Computed values

- strontium manganese hafnium oxide (SrMnHf2O6) (space group Cmcm, No. 63): r2SCAN+U ΔEf -3.4 eV atom⁻¹
- FeVMoO7 (space group P-1): PBE+U ΔEf -2.0 eV atom⁻¹
- BaCaSn intermetallic (space group Pnma, No. 62): HSE ΔEf -0.8 eV atom⁻¹
- tungsten osmium boride (WOs3B) (space group P63/mmc, No. 194): r²SCAN ΔEf 0.1 eV atom⁻¹
- gadolinium iron bromide (Gd2Fe2Br) (space group P63/mmc, No. 194): r2SCAN+rVV10 ΔEf -0.6 eV atom⁻¹
- calcium tin telluride (Ca3SnTe4) (space group R-3m, No. 166): r²SCAN ΔEf -1.5 eV atom⁻¹
- lead rhenium oxide (PbReO3) (space group Imma, No. 74): r²SCAN ΔEf -1.4 eV atom⁻¹
- lithium calcium silver carbide (LiCaAgC4) (space group Cm, No. 8): r²SCAN ΔEf 0.2 eV atom⁻¹
- Fe6OF11 (space group Amm2): r2SCAN+U ΔEf -2.5 eV atom⁻¹
- CoTeI (space group Pmmn): r2SCAN+rVV10 ΔEf -0.1 eV atom⁻¹
- La2 O5 Te2 Ti2 (space group I4/mmm, No. 139): HSE ΔEf -2.8 eV atom⁻¹
- lithium aluminum boride (LiAl2B6) (space group P6/mmm, No. 191): GGA-PBE ΔEf -0.1 eV atom⁻¹
- manganese titanium oxide (MnTiO4) (space group P2/c, No. 13): r2SCAN+U ΔEf -2.5 eV atom⁻¹
- LiMnWCl6 (space group R3): r2SCAN+U ΔEf -1.5 eV atom⁻¹
- Ca2 Ge2 Si2 Y1 (space group P42/nmc, No. 137): r²SCAN ΔEf -0.6 eV atom⁻¹
- Br6 P1 Rb2 Tl1 (space group Fm-3m, No. 225): r²SCAN ΔEf -1.1 eV atom⁻¹